HISS gives a S atom occupying an O lattice site neighboring an interstitial H atom (S_{O}–H_{i}) in beta-Ga2O3 (3-fold Ga-coordinated O site, mean distance 1.91 Å, total magnetic moment 1 μB for q = +2 and 0 μB for q = +1) (remark: one charge is never the lowest (negative U); the pair isn't bound at some charges; the host also self-traps holes; such barriers missed their lab check, and real ones can be far lower) an Eb,p (classical, CC diagram, q = +1 before capture) of 0.01 eV and a Marcus barrier height for hole trapping at the defect with charge +1 of 0.01 eV.
binary-encounter-Bethe (BEB) theory on G0W0 levels//ωB97X-D3(BJ) predicts that gaseous TiCpH (name: (cyclopentadienyl)hydridotitanium) (remark: not checked against measurements) has a total electron-impact ionization cross section at 50 eV of 15.9 Å², a total electron-impact ionization cross section at 70 eV of 16.6 Å², a total electron-impact ionization cross section at 100 eV of 16.1 Å², a total electron-impact ionization cross section at 200 eV of 12.7 Å², a total electron-impact ionization cross section at 500 eV of 7.45 Å² and a total electron-impact ionization cross section at 1000 eV of 4.52 Å².
r2SCAN+rVV10 gives a rearranged form of bare C54-TiSi2(001), after adsorbing 11.5 I per nm² (1.57 nm² cell) (remark: a rebuilt layer, which a real surface needn't reach; from a provisional projection) a mean pre-modification ICOHP of the unbroken back bonds to Si for a lifted surface Ti atom that binds 3 added I of -2.12 eV and a bond-averaged ICOHP after modification between a lifted surface Ti bound to 3 added I and the Si neighbours to which it is still back-bonded of -2.40 eV.
ωB97X-D3(BJ) predicts that the reactant complex of the gas-phase abstraction Al(CH3CH(CH3)O)(CH3)2 + CF3 → Al(CH3C(CH3)O)(CH3)2 + CHF3 (multiplicity: doublet) has an interatomic distance R(C-H) for the bond cleaved during the reaction of 1.11 Å, a bond order (Mayer) of the C–H bond broken on going from reactants to products of 0.93, a d(C–H) for the bond formed by the reaction of 4.85 Å and a MBO of the C–H bond that forms in the reaction of 0.00.